First-principles data

At the WC level, tantalum niobium carbide (TaNbC) in Pm shows a density of states within about 0.4 eV of the Fermi energy of 0.389 states/eV per atom. According to PBEsol, titanium tantalum oxide (TiTaO4) in Pnc2 (fixed ScTaO4 cell) has a density of states within about 0.4 eV of the Fermi energy of 0.502 states/eV per atom, a spin polarisation near the Fermi level of 67.58 % and a largest on-site spin moment of 0.537 μB. At the LDA level, SbB5P6 in Amm2 shows a density of states within about 0.4 eV of the Fermi energy of 0.283 states/eV per atom. According to r2SCAN, TiSiGe in Pnma (fixed TiNiGe cell) has a density of states within about 0.4 eV of the Fermi energy of 0.358 states/eV per atom.